DFT results

## a 3-atom Pt cluster on bare α-Al2O3(0001), lowest form found, unreacted with the surface
DFT (PBEsol) results
remark: the same calculation in r2SCAN+rVV10 missed its lab check; the flat form isn't level
Eb = [n E_adatom/slab − E_cluster/slab − (n − 1) E_slab]/n: 1.53 eV
detachment energy of one atom to an isolated adatom: 2.57 eV
formation energy per metal atom (reference: bulk metal): 2.35 eV

## Ag_5 on TiN(111) with the next N plane completely substituted by F, lowest-energy geometry found, no chemical reaction with the support
r2SCAN+rVV10 results
remark: this method missed its lab check; a larger cell may hold a lower, longer shape; an idealized termination
Eb = [n E_adatom/slab − E_cluster/slab − (n − 1) E_slab]/n: 1.35 eV
detachment energy of one atom to an isolated adatom: 1.85 eV
formation energy per metal atom (reference: bulk metal): 1.61 eV
cohesive energy per atom of the adsorbed cluster, including its bonding to the surface, vs. free atoms (positive = bound): 1.56 eV
dissociation energy into adsorbed 3-atom and 2-atom clusters: 1.96 eV